First-principles data

At the HSE06 hybrid DFT level, Ga7N3SbAs3 (R3) shows an enthalpy of mixing ΔH_mix from the R3 end members Ga7N3As4 and Ga7N3Sb4 of 15.48 meV/atom.

According to HSE06 hybrid DFT, Ga7N3Sb2As2 (P1) has an enthalpy of mixing ΔH_mix from the R3 end members Ga7N3As4 and Ga7N3Sb4 of 18.48 meV/atom.

According to DFT-LDA, Ga7N3Sb3As (P1) (remark: doubtful: it includes the strain energy of another functional's geometry) has an enthalpy of mixing ΔH_mix from the R3 end members Ga7N3As4 and Ga7N3Sb4 of 11.81 meV/atom.